Task: estimate the r²SCAN+rVV10 result for the reaction In-O-H* + Sn(NMe2)4 → In-O-Sn(NMe2)3* + HNMe2 (next cycle's ligand exchange; following O-H* + InMe3 → O-InMe2* + CH4 and then O-InMe2* + H2O → O-InMe(OH)* + CH4 and then O-InMe(OH)* + H2O → O-In(OH)2* + CH4; the grafted In is bonded to one O and one OH of the surface) on α-cristobalite SiO2(101) with 4.9 single silanols per nm² (1.63 nm² cell) (remark: this method missed its lab check on barriers; a barrierless path may exist; a higher saddle may lie on the way; a lower path may exist; the starting surface has a lower form).
Answer: activation barrier (from the adsorbed state) 0.61 eV, transition-state energy (relative to the separated reactants) -1.68 eV, reverse barrier (from the adsorbed products) 0.64 eV and overall barrier (largest rise from any state to a later one, desorption included) 0.79 eV